stishovite (SiO2) (P42/mnm) / non-SCC DFTB (tight binding) / relative energy E_rel (reference: P6422 structure) 160.7 meV per atom